Computed values

* CdC4HO4N3·2H2O (space group P21/c): DFT-HSE06 computed direct gap Eg^dir 5.45 eV
* PbTi2SnO6 (space group P4mm): DFT-r2SCAN shear modulus 44 GPa, modulus of elasticity in tension 110 GPa
* Er2Ir2In (space group Immm): DFT-r2SCAN mass density 13.28 g cm⁻³, signed distance to the hull of all other phases (positive above) -2 meV/atom, density of states at the Fermi level 0.62 per eV per atom
* CaLa2Sb2 (space group I4/mmm), (110) surface: DFT-r2SCAN (remark: on (110), next to Ca and La) DFT-r2SCAN energy of side-by-side H2O dissociation products -3.32 eV